r²SCAN + T-matrix gives a substitutional titanium impurity in cubic C (#227) (charge state -1, 1 unpaired electron) (remark: not checked against measurements; leaves out scattering by the defect's spin or reorientation; rough, as its electronic state depends on the k-points) a minimum resonant phonon-scattering frequency, sharp or broad, from the phase shifts δ(ω) of 5.2 THz.
r²SCAN with semicore states gives an In atom (bonded to 5 O at 2.10 to 2.21 Å) in non-crystalline In-Zn oxide of metal composition In:Zn = 5:1 (sample 6, generated by quenching, no defect introduced) (remark: such values missed their lab check, which had only other elements; a learned potential made the glass) a ¹¹⁵In nuclear quadrupole coupling constant (C_Q) of 150 MHz.
TASK predicts that interstitial-type O defect near the boundary of non-crystalline Al₂O₃ on non-crystalline SiO₂ (0.5 Å into amorphous Al₂O₃ from interface 2, bonded to 1 O + 1 Si at charge +1 and to 1 Al + 1 Si at charge -2) (remark: one site in one model; the defect moves or rebonds away from this site; the same calculation in HSE06 missed its lab check) has a (-1/-2) charge transition level above the VBM of amorphous Al₂O₃ of 1.36 eV.
r2SCAN meta-GGA predicts that an aluminum–silicon defect pair (Al_Ge–Si_Ge) in tetragonal GeO₂ (charge state -1) has a mean Bader charge per atom for 2 Ge atoms lying 4.3 Å from the defect center of 2.58 e.
r²SCAN with semicore states gives an O atom (bonded to 1 In and 3 Zn at 1.93 to 2.23 Å) in non-crystalline In-Zn oxide of metal composition In:Zn = 1:2 (sample 4, generated by quenching, no defect introduced) (remark: such values missed their lab check; a learned potential made the glass) an electric quadrupole coupling constant C_Q of the O-17 nucleus of 2.60 MHz.
r²SCAN+rVV10//rev-vdW-DF2 predicts that atomic H adsorbed on Al-terminated θ-CuAl2(001) precovered with 1.1 iPr-amd per nm² (1.83 nm² cell, iPr-amd: N,N'-diisopropylacetamidinate) (remark: the same calculation in rev-vdW-DF2 missed its lab check on clean surfaces; the clean surface's cell may differ in width) has a ΔΔE_ads vs. clean surface (positive = weaker binding) of -0.11 eV.
HISS gives a fluorine dopant on an oxygen site in theta-Al₂O₃ (at the O site with 3 Al neighbors (average distance 1.79 Å), spin moment 0 μB in the +1 charge state and 1 μB in the 0 charge state, with the +1 charge state in a metastable structure) (remark: one charge is never the lowest (negative U); from an extrapolated curve; such values missed their lab check) a reorganisation energy λ for q = 0, starting at the q = +1 equilibrium geometry of 2.92 eV and a Huang–Rhys factor S for relaxation in charge state 0 from the geometry of charge state +1 of 49.
ωB97X-D3(BJ) gives the activated complex in the gas-phase protolytic reaction between WO(NH₂)₃F and NH₃ that yields WO(NH₂)₄ and HF (reaction path with 2S+1 = 1) a W-F distance (breaking bond) of 2.92 Å, a Mayer bond order of the breaking W–F bond of 0.18, a H-N distance (breaking bond) of 1.50 Å, a Mayer bond order of the breaking H–N bond of 0.27, a d(W–N) of the forming bond of 2.09 Å and a Mayer bond index for the forming W-N bond of 0.80.
HSE06-D3(BJ)//r²SCAN+rVV10 gives the reaction O-In(NMe2)2* + NH3 → O-In(NH2)(NMe2)* + HNMe2 (co-reactant's ligand exchange; following O-H* + In(NMe2)3 → O-In(NMe2)2* + HNMe2; the grafted In is bonded to one O and one OH of the surface) on (101) face of α-cristobalite (SiO₂) bearing 4.9 single silanols (≡Si–OH) per square nanometre (in-plane supercell area of 1.63 nm²) (remark: not checked against measurements; the starting surface has a lower form) an adsorption energy E_ads of the reactant (negative = exothermic) of -0.82 eV, a net energy change from isolated reactants to isolated products of 0.60 eV, a final-state energy with the by-product desorbed, referenced to the isolated reactants (best site found) of -0.04 eV, a pre-desorption reaction energy E_rxn (vs. separated reactants) of -0.62 eV and a ΔE for desorption of the volatile product of 1.22 eV.
r²SCAN+rVV10 predicts that acetic acid adsorbed on GaAs(100)-(2×2), ending in As dimers with one H each (adsorbed without dissociation, 0.78/nm²) has a shortest nonbonded H···As distance between adsorbate H and surface As of 2.37 Å, a largest change in d(C–O) from the free to the adsorbed molecule of -0.021 Å, a largest change in d(O–H) from the free to the adsorbed molecule of 0.019 Å and a largest change in d(C–H) from the free to the adsorbed molecule of 0.006 Å.
HISS predicts that an H interstitial near the SiO₂/GaN(11̄00) interface (site in a-SiO₂ at 0.1 Å from interface no. 1, bound to 1 O in the +1 state and to 1 Si in the -1 state) (remark: one site in one model; the H stays a proton, with its electrons on the stack's own atoms; its depth differs with its charge; the same calculation in HSE06 missed its lab check) has a disproportionation energy U_eff for 2 D^q → D^(q+1) + D^(q−1), q = 0 of -0.90 eV.
r2SCAN meta-GGA gives Ag dissolved in cubic NiSi₂ (#225) (chemical potentials bounded by the elemental phases or spontaneous vacancy formation, competing compounds not considered) (remark: this method missed its lab check; this route is in doubt) an equilibrium Ea for Ni-vacancy-assisted diffusion from the ground-state site, Ni-rich of 7.58 eV, an activation energy for Si-vacancy-mediated diffusion at equilibrium under Ni-rich conditions, referenced to the most stable site of 1.52 eV, an activation energy for Ni-vacancy-mediated diffusion at equilibrium under Si-rich conditions, referenced to the most stable site of 6.73 eV and an equilibrium Ea for Si-vacancy-assisted diffusion from the ground-state site, Si-rich of 1.69 eV.
LDA on rescaled PBEsol geometries predicts that the step running along the [11̄2] direction on the (110) facet of cubic Ir (#225) (non-reconstructed (11 9 1̄) vicinal slab, 1 ML step height, 11.1 Å terrace width) (remark: rough, as it depends on the slab's thickness; such dipoles came out smaller than the few measured ones) has a dipole moment per step-edge period μ_step (positive for a work function decrease) of 0.010 D.
PBEsol ΔSCF on r²SCAN+rVV10 geometries predicts that a surface N atom (bonded to 2 Si, and to Ta of the adsorbate; level with the adsorbate-free surface's top heavy atom) beside intact adsorbed Ta(NMe2)5 on adsorbate-free β-Si₃N₄(0001) (at a coverage of 0.67/nm²) (remark: its lab check passed, but had no case like this; the surface is metastable, as it has a lower form; at best metastable, as a reacted form is lower) has an EB(N 1s) (adsorbate-free surface E_vac = 0, calibrated to one experimental line) of 402.77 eV and a ΔEB(N 1s) relative to the substrate line of -0.05 eV.
r²SCAN+rVV10 gives a (110) slab in vacuum with 10 cation layers cleaved from bulk rock-salt AlN (space group Fm-3m) ((2×2) surface cell of 46 Å², 5 H₂O adsorbed per side) (remark: not checked against measurements; some molecules are loosely bound and turn easily; sensitive to the arrangement of H) an absolute vacuum-level difference between the two surfaces of 0.00 eV and an ionisation energy minus that of the adsorbate-free film (taken from the bulk valence band edge, mean of both sides) of -2.57 eV.
RPBE//r²SCAN+rVV10 gives initially bare CoSi2(111), ending in a Si-Co-Si trilayer, after adsorbing 8.2 N per nm² (1.10 nm² cell) (remark: a rebuilt layer, which a real surface needn't reach) a work function of 4.46 eV and a work function shift with respect to the unmodified surface of -0.59 eV.
r²SCAN with a full core hole predicts that an O atom (neighbours Ga at 1.85 Å (which has 4 O), In at 2.15 Å (6 O), In at 2.20 Å (5 O)) in amorphous oxide with a metal composition of In:Ga:Zn = 5:1:3 (no defects, quench #5, broadening = 1 eV, energy calibrated to expt. ZnO peak) (remark: such values missed their lab check; a learned potential made the glass) has an O K-edge absorption onset at a cross section of 0.25 Mb of 531.68 eV, a spectral centroid Ec of the oxygen K-edge absorption in the range 528 to 548 eV of 538.20 eV, a location of the 1st of 2 maxima in the O K-edge absorption cross-section of 533.7 eV and an E_peak (O K-edge XAS, 2nd of 2 peaks) of 536.8 eV.
r2SCAN meta-GGA gives a substitutional cadmium impurity in cubic Rh (#225) a partial charge on cadmium from Bader analysis of 0.45 e, a Cd site moment, m(Cd) of 0 Bohr magnetons and a minimum Cd-Rh distance of 2.74 Å.
RPBE on r²SCAN geometries gives a nickel dopant on an aluminum site in hexagonal Ti₂AlC (#194) (remark: not checked against measurements) a solution energy of Ni relative to bulk Ni and bulk Al of 1.35 eV.
r2SCAN meta-GGA predicts that a vacancy–hydrogen defect pair (V_B–Hᵢ) in cubic BN (#216) (charge -1, C1 but nearly C3v symmetry, atom: the defect's H, with 1 N as neighbours) has an Einstein wavenumber ν̃_E in the stiffest direction with the remaining atoms held fixed of 2946 cm-1, a ν̃_E (intermediate-stiffness axis, all other atoms fixed) of 1275 cm-1 and an Einstein-oscillator wavenumber ν̃_E for one atom vibrating along its axis of smallest force constant in an otherwise rigid lattice of 1016 cm-1.
r²SCAN+rVV10 predicts that the etch step (*Ge)(*Si)(*SiH)GeF + HF(g) → (*Ge)(*SiH)GeF2 + *SiH (HF breaking the Ge-Si back bond) on Si0.5Ge0.5(100)-(2×1), with one H on each dimer atom (at the Ge that starts bonded to F at 1.77, Si at 2.40, Si at 2.46 and Ge at 2.44 Å, whose 2.40 Å bond breaks, 1.22 nm² cell) (remark: one random arrangement of the alloy) has a bond length d_Ge–F in the product for the bond formed in the reaction of 1.75 Å and a bond length d_Si–H in the product for the bond formed in the reaction of 1.49 Å.
LAK on r²SCAN geometries predicts that an O atom (bonded to 1 In, 2 Ga and 1 Zn; 3.74 Å from the defect) at an O vacancy holding one H (charge -1; as H on metal; the missing O was bonded to 1 In, 1 Ga and 2 Zn; nearest metals In at 1.6 Å, Ga at 1.6 Å, Zn at 2.5 Å, Ga at 2.9 Å and Zn at 2.9 Å) in amorphous oxide with a metal composition of In:Ga:Zn = 1:1:2 (remark: such values missed their lab check; a learned potential made the glass; metals trap two of the electrons, and in HSE06 such forms are almost never as stable as charge +1) has an electric quadrupole coupling constant C_Q of the O-17 nucleus of 2.23 MHz.
RPBE//rev-vdW-DF2 predicts that TaCl₄ adsorbed on Al-terminated Al₃Ta(110) precovered with 4.3 I per nm² (in-plane cell area 1.4 nm²) (remark: the same calculation in rev-vdW-DF2 missed its lab check on clean surfaces; the layer rearranges into a higher form than its reference, and a lower one may exist; an adsorbed state may be short-lived; the program warned about an electronic state) has a ΔΔE_ads vs. clean surface (positive = weaker binding) of 2.78 eV.
optB88-vdW//rev-vdW-DF2 gives the reaction Ru(acac)2(CO)2* → Ru(acac)(CO)2* + acac* on Al/Ru-terminated RuAl(110) (acac: acetylacetonate) (remark: the same calculation in rev-vdW-DF2 missed its lab check; DFT didn't follow the whole path) an Ea from the adsorbed reactant of 0.73 eV and an ETS relative to the gas-phase reactant of -2.28 eV.
r²SCAN on r²SCAN+rVV10 geometries predicts that a surface O atom (bonded to Ga, and to Si of the adsorbate; level with the adsorbate-free surface's top heavy atom) beside the adsorbed product of the step O-H* + SiH3(NiPr2) → O-SiH3* + HNiPr2 on GaN(0001) surface with 3/4 of the topmost Ga atoms terminated by OH and the remaining 1/4 by H₂O (at a coverage of 0.95/nm²) (remark: the slab has an unscreened polarization field; the surface is metastable, as it has a lower form; the product may have lower forms) has an O Bader charge (ground state) of -1.51 e and an atoms-in-molecules (AIM) charge on O with the core vacancy present and its charge counted of -0.87 e.
r2SCAN meta-GGA gives the oxygen self-interstitial in monoclinic ZrO₂ (#14) (N↑ − N↓ equivalent to 1 μB at q = +1 and 0 μB at q = 0) (remark: one charge is never the lowest (negative U); such values missed their lab check) a reorganisation energy λ for q = 0, starting at the q = +1 equilibrium geometry of 1.60 eV.
r²SCAN on HSE06 geometries predicts that a carbon dopant on an oxygen site in rutile SnO₂ (#136) (charge +3, spin 1/2, about C1 symmetry, nucleus: Sn with 5 O at 2.00 to 2.04 Å, 2.81 Å from the atom with the most spin) (remark: this charge is never the stable one; a lower, rearranged state exists) has a spin density integrated over the atom's Voronoi cell of 0.046 electrons.
LAK on r²SCAN geometries predicts that an O atom (bonded to 1 In, 1 Ga and 1 Zn; 2.56 Å from the defect) at an O vacancy holding one H (charge -1; as H on metal; the missing O was bonded to 2 Ga and 1 Zn; nearest metals Ga at 1.4 Å, Zn at 1.9 Å, Ga at 2.3 Å, Ga at 3.0 Å and Zn at 3.4 Å) in amorphous InGaZnO4 (remark: such values missed their lab check; a learned potential made the glass; it may ionize in a larger cell; metals trap two of the electrons, and in HSE06 such forms are almost never as stable as charge +1) has an electric quadrupole coupling constant C_Q of the O-17 nucleus of 4.76 MHz.
harmonic transition-state theory on r²SCAN+rVV10//rev-vdW-DF2 predicts that the elementary step Si₂H₆(ads) + I(ads) → SiH₃SiH₂(ads) + HI(ads) on the Si-terminated (110) surface of Mo₅Si₃ (remark: the same calculation in rev-vdW-DF2 missed its lab check on barriers; the path's real top is probably higher; only an estimate, as no saddle converged; a reactant or product has no intact minimum) has a log10 of the backward rate constant in site⁻¹ s⁻¹ at 300 °C and unit coverages of 11.5.
r2SCAN meta-GGA gives hafnium diffusing by the vacancy mechanism in trigonal V₂N (#162) (V-site substitutional–vacancy pair, vacancy also on the V site) (remark: this method missed its lab check) an activation energy of diffusion at a fixed vacancy concentration of 2.37 eV.
detailed balance with unit sticking on rev-vdW-DF2 predicts that the BH₂N(C(CH₃)(NCH(CH₃)₂))(CH(CH₃)₂)/Co(0001) adsorption system (remark: this method missed its lab check on binding energies; a lower, chelated state may have been missed) has a log10(kd/s⁻¹) for desorption at 300 °C of 0.1.
r²SCAN+rVV10 predicts that wurtzite AlN with Mg on 37.5% of the cation sites and W on 12.5% of the cation sites (stress-free, one quasi-random Al24Mg18W6N48 cell, lowest unconstrained path found for polarization reversal in 48 formula units) has a volume per cation site at the transition state of 22.52 Å^3 and a c/a ratio in the transition-state geometry of 1.393.